Simulation summary

At the ωB97M-V/C-PCM//B3LYP-D4 level, the aqueous cleavage of the Si-Cl bond of SiH3-Cl by water (helped by HF) (3 further explicit waters, etchant at 1 mol/L, associative path) (remark: this method missed its lab check; the change with temperature is unreliable) shows a decadic logarithm of the Eyring–Polanyi rate per bond in s⁻¹ at 80 °C with etchant at 1 mol dm⁻³ of 6.1. At the ωB97M-V/C-PCM//B3LYP-D4 level, the Ti-N bond-breaking reaction in wet etching of an oxidized titanium nitride surface (modeled as the cluster Ti(OH)3-NHTi(OH)3) by aqueous OH⁻ (3 further explicit waters, etchant at 1 mol/L, hydrolysis) (remark: this method missed its lab check; the change with temperature is unreliable; the metal has fewer neighbors than in many solids, so may react far more easily than its film; the metal may hold too few waters; ωB97M-V's barriers on metals are below measured ones; forms with a further bridge, which can be much lower, were left out) shows a decadic logarithm of the Eyring–Polanyi rate per bond in s⁻¹ at 80 °C with etchant at 1 mol dm⁻³ of 12.9. At the ωB97M-V/C-PCM//B3LYP-D4 level, F⁻-mediated splitting of In(OH)2(H2O)-NHIn(OH)2(H2O) (InN model cluster) at its In–N bond under aqueous conditions (3 further explicit waters, etchant at 1 mol/L, a path on which the metal first binds the new group) (remark: this method missed its lab check; the change with temperature is unreliable; the metal has fewer neighbors than in many solids, so may react far more easily than its film; the metal may hold too few waters; ωB97M-V's barriers on metals are below measured ones; forms with a further bridge, which can be much lower, were left out) shows a decadic logarithm of the Eyring–Polanyi rate per bond in s⁻¹ at 80 °C with etchant at 1 mol dm⁻³ of 2.9. At the LC-ωPBE-D3(BJ)/SMD//B3LYP-D4 level, the oxidation of SiF3–SnH3 (SiGeSn model cluster) at the Si–Sn bond by CH3COOOH(aq) (3 further explicit waters, etchant at 1 mol/L, multistep oxidation) (remark: this method missed its lab check; the change with temperature is unreliable) shows a decadic logarithm of the Eyring–Polanyi rate per bond in s⁻¹ at 80 °C with etchant at 1 mol dm⁻³ of 3.1. According to DLPNO-CCSD(T)/CBS//B3LYP-D4 plus ωB97M-V/SMD solvation, the cleavage of the Si–H bond in the Si(OSiH3)3–H cluster model of native silicon oxide by OH⁻ in aqueous solution (3 further explicit waters, etchant at 1 mol/L, associative path) (remark: this method missed its lab check; the change with temperature is unreliable) has a decadic logarithm of the Eyring–Polanyi rate per bond in s⁻¹ at 80 °C with etchant at 1 mol dm⁻³ of 2.6. According to DLPNO-CCSD(T)/CBS//B3LYP-D4 plus ωB97M-V/SMD solvation, Si–Cl bond cleavage in SiH3-Cl by HF in aqueous solution (3 further explicit waters, etchant at 1 mol/L, associative path) (remark: this method missed its lab check; the change with temperature is unreliable; rough, as its top isn't a saddle) has a decadic logarithm of the Eyring–Polanyi rate per bond in s⁻¹ at 80 °C with etchant at 1 mol dm⁻³ of 5.6. At the PBE0-D3(BJ)/SMD//B3LYP-D4 level, the aqueous cleavage of the Si-F bond of Si(OH)F2-F by acid hydrolysis with H3O⁺ (3 further explicit waters, etchant at 1 mol/L, associative path) (remark: this method missed its lab check; the change with temperature is unreliable; probably too high, as the hydronium must stay beside the bond) shows a decadic logarithm of the Eyring–Polanyi rate per bond in s⁻¹ at 80 °C with etchant at 1 mol dm⁻³ of -0.1 and a decadic logarithm of the Eyring–Polanyi rate per bond in s⁻¹ at 160 °C with etchant at 1 mol dm⁻³ of 0.3. At the r2SCAN-D4/SMD//B3LYP-D4 level, HF attack on Si(OH)2F-OH in water with cleavage of the Si-O bond (3 further explicit waters, etchant at 1 mol/L, associative path) (remark: this method missed its lab check; the change with temperature is unreliable) shows a decadic logarithm of the Eyring–Polanyi rate per bond in s⁻¹ at 80 °C with etchant at 1 mol dm⁻³ of 6.6. According to LC-ωPBE-D3(BJ)/SMD//B3LYP-D4, the aqueous cleavage of the Si-O bond of Si(OH)2-O in the ring Si(OH)2O(SiH2O)4 (a cluster model of SiO2) by HF with H3O⁺ (3 further explicit waters, etchant at 1 mol/L, its parts already together, associative path) (remark: this method missed its lab check; the change with temperature is unreliable) has a log10 of the reaction rate per bond in 1/s from the Eyring equation at 80 °C with the preassociated etchant complex at 1 M of 1.3. At the ωB97M-V/C-PCM//B3LYP-D4 level, the wet-etch step in which HF in water breaks the Si-O bond of the SiO2 cluster model Si(OSiH3)F2-OSiH3 (6 further explicit waters, etchant at 1 mol/L, associative path) (remark: this method missed its lab check; the change with temperature is unreliable) shows a decadic logarithm of the Eyring–Polanyi rate per bond in s⁻¹ at 80 °C with etchant at 1 mol dm⁻³ of 1.9. According to PBE0-D3(BJ)/SMD//B3LYP-D4, the aqueous cleavage of the Si-O bond of Si-OH at a corner of the cage Si4O6, whose other corners bear H (a cluster model of SiO2) by HF with H3O⁺ (3 further explicit waters, etchant at 1 mol/L, its parts already together, associative path) (remark: this method missed its lab check; the change with temperature is unreliable) has a log10 of the reaction rate per bond in 1/s from the Eyring equation at 80 °C with the preassociated etchant complex at 1 M of 3.5. At the ωB97M-V/C-PCM//B3LYP-D4 level, the aqueous-phase hydrolysis of the Al-Sb linkage by H3O⁺ in the Al(OH)2(H2O)-SbH2 cluster representing AlSb (3 further explicit waters, etchant at 1 mol/L, hydrolysis) (remark: this method missed its lab check; the change with temperature is unreliable; the metal has fewer neighbors than in many solids, so may react far more easily than its film; the metal may hold too few waters; ωB97M-V's barriers on metals are below measured ones) shows a decadic logarithm of the Eyring–Polanyi rate per bond in s⁻¹ at 80 °C with etchant at 1 mol dm⁻³ of 6.0 and a decadic logarithm of the Eyring–Polanyi rate per bond in s⁻¹ at 160 °C with etchant at 1 mol dm⁻³ of 5.4. According to ωB97M-V/C-PCM//B3LYP-D4, the aqueous oxidation of the Si-Si bond of Si(OH)2-Si on an edge of a ten-atom cage cut from silicon and capped with H, as on a (100) face (a cluster model of silicon) by HO2⁻ (3 further explicit waters, etchant at 1 mol/L, multistep oxidation) (remark: this method missed its lab check; the change with temperature is unreliable) has a decadic logarithm of the Eyring–Polanyi rate per bond in s⁻¹ at 80 °C with etchant at 1 mol dm⁻³ of 7.6. At the LC-ωPBE-D3(BJ)/SMD//B3LYP-D4 level, Si–O bond cleavage in SiF3-OSi(OH)3 (a cluster model of SiO2) by NH2O⁻ in aqueous solution (3 further explicit waters, etchant at 1 mol/L, associative path) (remark: this method missed its lab check; the change with temperature is unreliable) shows a decadic logarithm of the Eyring–Polanyi rate per bond in s⁻¹ at 80 °C with etchant at 1 mol dm⁻³ of 4.6. At the ωB97M-V/C-PCM//B3LYP-D4 level, Si–N bond cleavage by HF together with H3O⁺ in the silicon nitride cluster model Si(NH2)2(OH)-NH2 in aqueous solution (3 further explicit waters, etchant at 1 mol/L, its parts already together, associative path) (remark: this method missed its lab check; the change with temperature is unreliable; another path, with a much lower barrier, may be taken instead; ωB97M-V's Si-N barriers are far below those from measured etch rates) shows a log10 of the reaction rate per bond in 1/s from the Eyring equation at 80 °C with the preassociated etchant complex at 1 M of 6.7. According to LC-ωPBE-D3(BJ)/SMD//B3LYP-D4, the aqueous cleavage of the Ge-O bond of GeH(GeH3)2-OH (a cluster model of germanium) by HF2⁻ (3 further explicit waters, etchant at 1 mol/L, associative path) (remark: this method missed its lab check; the change with temperature is unreliable) has a decadic logarithm of the Eyring–Polanyi rate per bond in s⁻¹ at 80 °C with etchant at 1 mol dm⁻³ of 3.9. According to PBE0-D3(BJ)/SMD//B3LYP-D4, the aqueous reaction of HF with Si(NH2)(OH)2–NHSiH3 (a molecular model of silicon nitride) to cleave the Si–N linkage (3 further explicit waters, etchant at 1 mol/L, associative path) (remark: this method missed its lab check; the change with temperature is unreliable; probably overstates the barrier, as another protonated group would leave first; ωB97M-V's Si-N barriers are far below those from measured etch rates) has a decadic logarithm of the Eyring–Polanyi rate per bond in s⁻¹ at 80 °C with etchant at 1 mol dm⁻³ of 4.9. At the LC-ωPBE-D3(BJ)/SMD//B3LYP-D4 level, aqueous Si–O bond cleavage by H2O, assisted by H3PO4, in the low-k organosilicate model cluster Si(OSiH3)2(CH3)-OSiH3 (3 further explicit waters, etchant at 1 mol/L, associative path) (remark: this method missed its lab check; the change with temperature is unreliable) shows a decadic logarithm of the Eyring–Polanyi rate per bond in s⁻¹ at 80 °C with etchant at 1 mol dm⁻³ of -3.9 and a decadic logarithm of the Eyring–Polanyi rate per bond in s⁻¹ at 160 °C with etchant at 1 mol dm⁻³ of -2.8. According to r2SCAN-D4/SMD//B3LYP-D4, Zr-O bond breaking by H2O2(aq), without O-O scission, in ZrO2 modeled as a ZrF3-OZr(OH)3 cluster (3 further explicit waters, etchant at 1 mol/L, a path on which the metal first binds the new group) (remark: this method missed its lab check; the change with temperature is unreliable; the metal has fewer neighbors than in many solids, so may react far more easily than its film; the metal may hold too few waters; ωB97M-V's barriers on metals are below measured ones; forms with a further bridge, which can be much lower, were left out) has a decadic logarithm of the Eyring–Polanyi rate per bond in s⁻¹ at 80 °C with etchant at 1 mol dm⁻³ of 6.1. According to r2SCAN-D4/SMD//B3LYP-D4, the aqueous cleavage of the Ge-Ge bond of Ge(GeH3)(OH)2-GeH3 (a cluster model of germanium) by H3PO4 (3 further explicit waters, etchant at 1 mol/L, associative path) (remark: this method missed its lab check; the change with temperature is unreliable; ωB97M-V's barriers for Ge and SiGe are far above those from measured etch rates) has a decadic logarithm of the Eyring–Polanyi rate per bond in s⁻¹ at 80 °C with etchant at 1 mol dm⁻³ of -8.2 and a decadic logarithm of the Eyring–Polanyi rate per bond in s⁻¹ at 160 °C with etchant at 1 mol dm⁻³ of -6.6. According to r2SCAN-D4/SMD//B3LYP-D4, the aqueous cleavage of the Ga-N bond of Ga(OH)2(H2O)-NHGa(OH)2(H2O) (a cluster model of GaN) by HF with H3O⁺ (3 further explicit waters, etchant at 1 mol/L, its parts already together, a path on which the metal first binds the new group) (remark: this method missed its lab check; the change with temperature is unreliable; the metal has fewer neighbors than in many solids, so may react far more easily than its film; the metal may hold too few waters; ωB97M-V's barriers on metals are below measured ones; forms with a further bridge, which can be much lower, were left out) has a log10 of the reaction rate per bond in 1/s from the Eyring equation at 80 °C with the preassociated etchant complex at 1 M of 1.4. At the LC-ωPBE-D3(BJ)/SMD//B3LYP-D4 level, the Si–N bond-breaking reaction between H2PO4⁻ and a cluster mimicking silicon nitride (Si(OH)3-NHSiH3) under aqueous conditions (3 further explicit waters, etchant at 1 mol/L, associative path) (remark: this method missed its lab check; the change with temperature is unreliable; ωB97M-V's Si-N barriers are far below those from measured etch rates) shows a decadic logarithm of the Eyring–Polanyi rate per bond in s⁻¹ at 80 °C with etchant at 1 mol dm⁻³ of 2.6 and a decadic logarithm of the Eyring–Polanyi rate per bond in s⁻¹ at 160 °C with etchant at 1 mol dm⁻³ of 2.6. At the r2SCAN-D4/SMD//B3LYP-D4 level, the Si(GeH3)(OH)2-GeH3 + H2SO5 reaction in water (Si–Ge bond oxidation, cluster model of SiGe) (3 further explicit waters, etchant at 1 mol/L, its parts already together, one-step oxidation) (remark: this method missed its lab check; the change with temperature is unreliable; a structure keeps a stray imaginary mode; ωB97M-V's barriers for Ge and SiGe are far above those from measured etch rates) shows a log10 of the reaction rate per bond in 1/s from the Eyring equation at 80 °C with the preassociated etchant complex at 1 M of 4.1 and a log10 of the reaction rate per bond in 1/s from the Eyring equation at 130 °C with the preassociated etchant complex at 1 M of 4.0. According to LC-ωPBE-D3(BJ)/SMD//B3LYP-D4, the Hf–O scission reaction between HF and a water-solvated hafnium silicate cluster (HfF3-OSi(OH)3) (3 further explicit waters, etchant at 1 mol/L, a path on which the metal first binds the new group) (remark: this method missed its lab check; the change with temperature is unreliable; the metal has fewer neighbors than in many solids, so may react far more easily than its film; the metal may hold too few waters; ωB97M-V's barriers on metals are below measured ones; forms with a further bridge, which can be much lower, were left out) has a decadic logarithm of the Eyring–Polanyi rate per bond in s⁻¹ at 80 °C with etchant at 1 mol dm⁻³ of 6.9. At the r2SCAN-D4/SMD//B3LYP-D4 level, H2SO4-mediated Si–O bond hydrolysis in Si(OH)2F–OSiH3 (SiO2 cluster model) in water (3 further explicit waters, etchant at 1 mol/L, its parts already together, associative path) (remark: this method missed its lab check; the change with temperature is unreliable) shows a log10 of the reaction rate per bond in 1/s from the Eyring equation at 80 °C with the preassociated etchant complex at 1 M of 2.0 and a log10 of the reaction rate per bond in 1/s from the Eyring equation at 160 °C with the preassociated etchant complex at 1 M of 2.0. At the PBE0-D3(BJ)/SMD//B3LYP-D4 level, the aqueous cleavage of the Si-O bond of Si(OH)2-O in the ring Si(OH)2O(Si(OH)2O) (a cluster model of strained SiO2) by HF2⁻ (3 further explicit waters, etchant at 1 mol/L, associative path) (remark: this method missed its lab check; the change with temperature is unreliable) shows a decadic logarithm of the Eyring–Polanyi rate per bond in s⁻¹ at 80 °C with etchant at 1 mol dm⁻³ of 8.8. At the DLPNO-CCSD(T)/CBS//B3LYP-D4 plus ωB97M-V/SMD solvation level, the aqueous cleavage of the Si-N bond of Si(OH)3-NH2 (a cluster model of silicon nitride) by water (3 further explicit waters, in pure water, associative path) (remark: this method missed its lab check; the change with temperature is unreliable; ωB97M-V's Si-N barriers are far below those from measured etch rates) shows a log10 k (Eyring, per bond, k in s⁻¹, 80 °C, pure water) of 2.2 and a log10 k (Eyring, per bond, k in s⁻¹, 160 °C, pure water) of 2.6. According to DLPNO-CCSD(T)/CBS//B3LYP-D4 plus ωB97M-V/SMD solvation, the aqueous cleavage of the Si-O bond of Si(OSiH3)2(CH3)-OSiH3 (a cluster model of a low-k organosilicate) by F⁻ (3 further explicit waters, etchant at 1 mol/L, associative path) (remark: this method missed its lab check; the change with temperature is unreliable) has a decadic logarithm of the Eyring–Polanyi rate per bond in s⁻¹ at 80 °C with etchant at 1 mol dm⁻³ of -1.9. At the DLPNO-CCSD(T)/CBS//B3LYP-D4 plus ωB97M-V/SMD solvation level, the wet-etch step in which HCl in water breaks the Si-O bond of the SiO2 cluster model Si(OH)2F-OSiH3 (3 further explicit waters, etchant at 1 mol/L, its parts already together, direct path with no adduct) (remark: this method missed its lab check; the change with temperature is unreliable) shows a log10 of the reaction rate per bond in 1/s from the Eyring equation at 80 °C with the preassociated etchant complex at 1 M of -1.2. At the DLPNO-CCSD(T)/CBS//B3LYP-D4 plus ωB97M-V/SMD solvation level, Si–O bond cleavage in SiF3-OB(OH)2 (a borosilicate glass cluster model) by HF in aqueous solution (3 further explicit waters, etchant at 1 mol/L, associative path) (remark: this method missed its lab check; the change with temperature is unreliable) shows a decadic logarithm of the Eyring–Polanyi rate per bond in s⁻¹ at 80 °C with etchant at 1 mol dm⁻³ of 5.7. According to ωB97M-V/C-PCM//B3LYP-D4, the aqueous-phase oxidation of GeH(SiH3)2-SiH3 (a cluster representing SiGe) at the Ge-Si bond by the HO2⁻ ion (3 further explicit waters, etchant at 1 mol/L, multistep oxidation) (remark: this method missed its lab check; the change with temperature is unreliable; ωB97M-V's barriers for Ge and SiGe are far above those from measured etch rates) has a decadic logarithm of the Eyring–Polanyi rate per bond in s⁻¹ at 80 °C with etchant at 1 mol dm⁻³ of 6.1. According to r2SCAN-D4/SMD//B3LYP-D4, Si-Br hydrolysis (aq., HF-assisted, Si(SiH3)3-Br cluster for post-halogen-etch Si) (3 further explicit waters, etchant at 1 mol/L, associative path) (remark: this method missed its lab check; the change with temperature is unreliable; rough, as its top isn't a saddle) has a decadic logarithm of the Eyring–Polanyi rate per bond in s⁻¹ at 80 °C with etchant at 1 mol dm⁻³ of 5.1.